DFT results

At the optB88-vdW level, Mg2ZnN2 (C2/m) shows an electron effective mass of 0.16 mₑ.
At the DFT-LDA level, CaInAlCl₅F (P1, No. 1) shows an electron effective mass of 0.87 mₑ.
At the TM level, GaAsO3 (R3m) (remark: doubtful: the cell isn't fully relaxed) shows an electron effective mass of 0.37 mₑ.
At the r2SCAN meta-GGA level, Ag₂SnSSe₂ (Cmc2₁, No. 36) (remark: doubtful: the gap is so narrow that the bands may be inverted) shows an electron effective mass of 0.07 mₑ.
According to SG4, Mg₄HgO₅ (magnesium mercury oxide) (C2/m, No. 12) has an electron effective mass of 0.28 mₑ.
According to AM05, BaMgSF2 (P4mm) has an electron effective mass of 0.45 mₑ.
At the r2SCAN meta-GGA level, NbOCl₂Br (C2/m, No. 12) shows an electron effective mass of 1.20 mₑ.
At the r2SCAN meta-GGA level, Rb2K2Sr3CaSb4 (Fmm2) shows an electron effective mass of 0.25 mₑ.